First-principles data

Compound; Symmetry; Case; Functional; Remark; Result; experiment
trigonal ordered GaSe0.5S0.5; P3m1, #156; two-dimensional crystal, 4L; r²SCAN+D3(BJ); -; hole effective mass mh* harmonically averaged over directions 3.639 m_0; -
hexagonal PbSi2C3; P6_3mc, #186; point defect v_C^{0} (next to 4 Si), 36-atom supercell; DFT-r2SCAN; -; calculated E_gap (HOMO-LUMO) 0.000 eV; -
trigonal AlGa5Sb6; P3m1, #156; point defect v_Sb^{0} (site 1 of 6), 36-atom cell, μi = μi(pure element); DFT-PBE; doubtful; energy of formation 2.64 eV; -
orthorhombic ThBaBr6; Pmma, #51; point defect Ba_i^{0}, 32-atom supercell; rVV10; doubtful: this method may have relaxed the cell to another structure than the given one; "calculated widest DOS gap near the Fermi level EF 2.716 eV; calculated E_gap (HOMO-LUMO) 0.189 eV"; -
alpha-quartz silicon dioxide (0001); -; 12.7 Å slab; DFT-PBE; doubtful: it includes the strain energy of another functional's geometry; specific surface energy 2.29 J/m²; SiO2 (quartz, P3121): mean surface energy = 0.78 J/m² (powder)
monoclinic Bi2Sb2STe5; Cm, #8; -; DFT (LDA); -; calculated E_gap (HOMO-LUMO) 0.200 eV; -
tetragonal AgTi2 (001); I4/mmm, #139; 17.8 Å slab; DFT (LDA); -; calculated band gap 0.00 eV; -
rhombohedral ordered PbS0.5Se0.5 (10-10); R-3m, #166; 6.1 Å slab; DFT-PBE; doubtful: it includes the strain energy of another functional's geometry; specific surface energy 0.40 J/m²; -